1. CdHgS2 (cadmium mercury sulfide) (I-42d), (110) slab, 4.1-Å-thick slab: DFT-HSE06 mean nearest-neighbor separation 2.458 Å, z_max − z_min of the slab's atomic positions 2.424 Å, shortest interatomic contact 2.452 Å
2. Cd5ZnS4Se2 (Cm), neutral Cd-site vacancy (VCd) (site 4 of 5), periodic cell with 24 atoms: HSE12 (remark: doubtful) net spin magnetisation per cell 2 Bohr magnetons
3. Heusler NbRu2Al, Cd replacing Ru (CdRu), substituted fraction x = 1/16: PET-OMat-S (machine-learned potential) substitutional energy 2.88 eV
4. 2H-indium(III) arsenide, Cd replacing In (CdIn), substituted fraction x = 1/18: DFT-r2SCAN (remark: doubtful) substitutional energy 0.88 eV
5. BaCu3O4 (barium copper oxide) (Cmmm), Se replacing Cu (SeCu) (site 2 of 2), substituted fraction x = 1/12: DFT-r2SCAN a-axis length 5.571 Å, unit cell dimension b 11.05 Å, lattice constant c 3.935 Å, average of the 4 shortest interatomic distances from the doping site 2.057 Å, change in cell volume per atom 1.324 %
6. Zn7S2Se5 (Cm), neutral Zn-site vacancy (VZn) (site 6 of 7), 42-atom host supercell, chemical potentials taken from the elemental phases: PET-OMat-S+D3(BJ) (machine-learned potential) E_form 3.60 eV
7. Mg2GeSe4 (I-42m), neutral Mg-site vacancy (VMg), periodic cell with 35 atoms: DFT-PBEsol net spin magnetisation per cell 1.997 Bohr magnetons, largest single-site spin moment (m_max) 0.152 Bohr magnetons
8. Hf2Si (I4/mcm), W substituting for Si, 1 in 8: DFT-PBEsol electronic DOS in a window of about ±0.4 eV centered on the Fermi energy 0.659 states/eV per atom
9. CaNiSi3 (I4mm): DFT-PBEsol (remark: without LO-TO splitting) highest Γ-point phonon frequency 390 cm-1
10. Ga3AlSeTe5 (Cm): PET-OMAD-S (machine-learned potential) mean atomic volume 29.7 Å^3/atom
11. Zr4S5SeTe2 (Pm), freestanding sheet, 2-layer slab: HSE06+D3(BJ) calculated E_gap 0.47 eV
12. BaMn2As2O (P4/mmm): DFT-PBEsol a-axis length 4.039 Å, lattice constant c 6.504 Å
13. NaFeS2O8 (C2/m), neutral S vacancy, 36-atom cell: DD-PBE0 (remark: not the ground state) calculated max. energy gap near E_F 3.483 eV, calculated HOMO-LUMO energy gap ΔE_HL 3.483 eV, net spin magnetisation per cell 15 Bohr magnetons, largest single-site spin moment (m_max) 4.196 Bohr magnetons
14. HgIn2PbICl3 (Cm): DFT-r2SCAN D_calc 5.629 g cm⁻³, mean nearest-neighbor separation 3.038 Å, a-axis length 13.12 Å, unit cell dimension b 4.397 Å, lattice constant c 9.591 Å, β (conventional cell) 111.8 degrees
15. Sc4VRu5 (P4/mmm), neutral Ru-on-V antisite, 40-atom cell: HSE12 electronic DOS in a window of about ±0.4 eV centered on the Fermi energy 0.390 states/eV per atom
16. La2Ir, (10-10) film, about 11 Å thick: PBEsol+SOC electronic DOS in a window of about ±0.2 eV centered on the Fermi energy 0.976 states/eV per atom